crystal  symmetry  case  theory  remark  result
IrRu4  P-3m1  -1% [0001] uniaxial strain  PBE  -  mean density of states in a window of roughly ±0.2 eV centred on E_F 0.827 states/eV per atom; total energy per atom referenced to zero strain 2.634 meV atom⁻¹; tension-positive uniaxial stress -5.940 GPa
Ni3GeSi  Cmcm  +3% shear strain between [001] and [100]  LDA  -  mean density of states in a window of roughly ±0.2 eV centred on E_F 0.403 states/eV per atom
vanadium pentasulfide (V2S5)  P2/m  at 3 gigapascals  PBEsol  -  mean density of states in a window of roughly ±0.2 eV centred on E_F 0.641 states/eV per atom
ThCr2Si2-type Pd2LaAs2  -  (001) biaxial strain, ε = +4.5%  AM05  -  mean density of states in a window of roughly ±0.2 eV centred on E_F 0.339 states/eV per atom
Mo2WNb2  R-3m  (0001) biaxial strain, ε = -3%  LAK  -  mean density of states in a window of roughly ±0.2 eV centred on E_F 0.473 states/eV per atom
sodium titanium disulfide (NaTiS2)  R-3m  -  PBE  -  mean density of states in a window of roughly ±0.2 eV centred on E_F 0.605 states/eV per atom; average Fermi velocity 3.157 10⁵ m/s
Mo3Fe3GaGe  Pm  -  PBEsol  -  mean density of states in a window of roughly ±0.2 eV centred on E_F 0.733 states/eV per atom; near-E_F spin polarization -1.92 %; max. atomic spin moment m_s 2.204 Bohr magnetons
AuAgSb3  C2  -  r2SCAN+rVV10  -  mean density of states in a window of roughly ±0.2 eV centred on E_F 0.406 states/eV per atom
ordered Si2.5Ge0.5C2  P3m1  -  LDA  -  mean density of states in a window of roughly ±0.2 eV centred on E_F 0.199 states/eV per atom
TaNb3N4  R-3m  at 1.5 GPa  LAK  -  mean density of states in a window of roughly ±0.2 eV centred on E_F 0.438 states/eV per atom
Ni2PtTiSi4  Pm  at 15 gigapascals  WC  doubtful: the average over energy may be far from the value at the Fermi level itself, and can even change the other way  mean density of states in a window of roughly ±0.2 eV centred on E_F 0.508 states/eV per atom
zincblende tantalum carbide  -  strained +2.25% in shear between [001] and [110]  PBE  -  mean density of states in a window of roughly ±0.2 eV centred on E_F 0.369 states/eV per atom; average Fermi velocity 6.780 10⁵ m/s; total energy per atom referenced to zero strain 1.931 meV atom⁻¹; stress in shear 1.911 GPa
lutetium monosilicide (LuSi)  Cmcm  -  r2SCAN+D4  -  mean density of states in a window of roughly ±0.2 eV centred on E_F 0.418 states/eV per atom; average Fermi velocity 5.518 10⁵ m/s
MoVTi2N2  Imm2  uniaxial ε_[010] = +2%, ε_⊥ = 0  r²SCAN  -  mean density of states in a window of roughly ±0.2 eV centred on E_F 0.647 states/eV per atom; total energy per atom referenced to zero strain 6.085 meV atom⁻¹; tension-positive uniaxial stress 8.069 GPa
HgLa3N  Pm-3m  at 1 gigapascals  r²SCAN  -  mean density of states in a window of roughly ±0.2 eV centred on E_F 0.774 states/eV per atom
TaWCSi  C2/m  -  PBE  -  mean density of states in a window of roughly ±0.2 eV centred on E_F 0.401 states/eV per atom
B2 nickel monosilicide  -  -  WC  -  mean density of states in a window of roughly ±0.2 eV centred on E_F 0.282 states/eV per atom; average Fermi velocity 7.050 10⁵ m/s
TaRuBa2O6  Fm-3m  -  vdW-DF-C09  -  mean density of states in a window of roughly ±0.2 eV centred on E_F 0.394 states/eV per atom; near-E_F spin polarization -57.96 %; max. atomic spin moment m_s 0.624 Bohr magnetons
L10 FeNi  P4/mmm  -  PBEsol  -  mean density of states in a window of roughly ±0.2 eV centred on E_F 0.627 states/eV per atom; average Fermi velocity 4.597 10⁵ m/s; near-E_F spin polarization -33.98 %; shear modulus (VRH average) 102.2 GPa; modulus of elasticity (Hill average) 262.8 GPa; single-crystal elastic constant C11 380.4 GPa
CdMn3Te4  P-3m1  -  LDA  not the ground state  mean density of states in a window of roughly ±0.2 eV centred on E_F 0.789 states/eV per atom; near-E_F spin polarization -13.21 %; max. atomic spin moment m_s 3.789 Bohr magnetons
Nb2CrSe4  C2/m  -  GFN1-xTB (tight binding)  -  mean density of states in a window of roughly ±0.2 eV centred on E_F 1.731 states/eV per atom
W2Hf4BN  P-3m1  -  revPBE  -  mean density of states in a window of roughly ±0.2 eV centred on E_F 1.027 states/eV per atom
TaNbCN  Pmm2  -  PBE  -  mean density of states in a window of roughly ±0.2 eV centred on E_F 0.527 states/eV per atom
BiRuO3  R3c  -0.75% uniaxial strain along [0001]  r2SCAN+rVV10  -  mean density of states in a window of roughly ±0.2 eV centred on E_F 0.629 states/eV per atom